Calculated properties

r2SCAN+rVV10 run on monoclinic Au4Ba3Sb2 (space group #12) finished: worst-axis resistivity scaling figure of merit ρ_0 × λ = 526 ×10⁻¹⁶ Ω m²
DFT (r2SCAN) run on tetragonal Mg2Pd3Ti (space group #123) finished: worst-axis resistivity scaling figure of merit ρ_0 × λ = 10.7 ×10⁻¹⁶ Ω m²
DFT (r2SCAN) run on orthorhombic Au3Pd2 (space group #63) finished: worst-axis resistivity scaling figure of merit ρ_0 × λ = 16.7 ×10⁻¹⁶ Ω m²
DFT (r2SCAN) run on tetragonal Al5MnSc (space group #123) finished: worst-axis resistivity scaling figure of merit ρ_0 × λ = 21.9 ×10⁻¹⁶ Ω m²
DFT (r2SCAN) run on tetragonal Al2AuPd (space group #123) finished: worst-axis resistivity scaling figure of merit ρ_0 × λ = 11.7 ×10⁻¹⁶ Ω m²
DFT (r2SCAN) run on orthorhombic Ba2Ni7P4 (space group #31) finished: worst-axis resistivity scaling figure of merit ρ_0 × λ = 43.4 ×10⁻¹⁶ Ω m²
DFT (r2SCAN) run on V2RuPt2 (space group C2/m) finished: worst-axis resistivity scaling figure of merit ρ_0 × λ = 25.0 ×10⁻¹⁶ Ω m²
DFT (r2SCAN) run on tetragonal Sc5TeZn2 (space group #140) finished: worst-axis resistivity scaling figure of merit ρ_0 × λ = 47.2 ×10⁻¹⁶ Ω m², transport spin polarization P_t = -8 %
DFT (r2SCAN) run on orthorhombic Co6Zn6Zr (space group #71) finished: worst-axis resistivity scaling figure of merit ρ_0 × λ = 22.6 ×10⁻¹⁶ Ω m², transport spin polarization P_t = 51 %
DFT (r2SCAN) run on tetragonal In5IrLa (space group #123) finished: worst-axis resistivity scaling figure of merit ρ_0 × λ = 25.2 ×10⁻¹⁶ Ω m²
r2SCAN+U run on rhombohedral FeMg3O6 (space group #148) finished: worst-axis resistivity scaling figure of merit ρ_0 × λ = 47.8 ×10⁻¹⁶ Ω m², transport spin polarization P_t = -100 %
DFT (r2SCAN) run on hexagonal CuGa2Ti6 (space group #189) finished: worst-axis resistivity scaling figure of merit ρ_0 × λ = 53.8 ×10⁻¹⁶ Ω m²